Computed values

LDA predicts that La2Pt (I4/mcm) has a theoretical band gap of 0.00 eV.